| Formula | Symmetry | Case | Functional | Remark | Log10 of the equilibrium pairing constant (the pairs' concentration over the product of the lone atoms', all per host atom, in dilute solution at 100 °C) | Log10 of the equilibrium pairing constant (the pairs' concentration over the product of the lone atoms', all per host atom, in dilute solution at 400 °C) |
|---|---|---|---|---|---|---|
| Cu | Fm-3m | Co-O pair (Co on Cu's site and interstitial O), 108-site supercell | RPBE on rescaled r²SCAN geometries | not checked against measurements; only an order of magnitude, with no vibrational entropy | 4.0 | 2.6 |
| Mo | Im-3m | Mg_Mo + O_i defect complex, 108-atom host supercell | r2SCAN | not checked against measurements; the interaction reaches far, so further shells and periodic images may matter; only an order of magnitude, with no vibrational entropy | 17.8 | 10.0 |
| Ru | P6_3/mmc | Al_Ru + B_i defect complex, 96-atom host supercell | r2SCAN | not checked against measurements; the interaction reaches far, so further shells and periodic images may matter; only an order of magnitude, with no vibrational entropy | 2.8 | 2.1 |
| copper dialuminide (CuAl2) | I4/mcm | Cl-O complex (off-center substitutional Cl at the Al site, interstitial O), θ phase structure, 96-site supercell | PBEsol on rescaled r²SCAN geometries | not checked against measurements; the lone Cl has another site of nearly the same energy; may include binding to the vacancy beside Cl; only an order of magnitude, with no vibrational entropy | 5.7 | 3.4 |
| Rh | Fm-3m | Ti_Rh + N_i defect complex, 108-atom host supercell | RPBE on rescaled r²SCAN geometries | not checked against measurements; the interaction reaches far, so further shells and periodic images may matter; only an order of magnitude, with no vibrational entropy | 5.6 | 3.5 |
| NiSi | Pnma | As–O complex, with As substituting for Si and O sitting off-center in the Ni vacancy,, MnP-type structure, 96-site supercell | PBEsol on rescaled r²SCAN geometries | not checked against measurements; may include binding to the vacancy beside O; only an order of magnitude, with no vibrational entropy | 7.0 | 4.0 |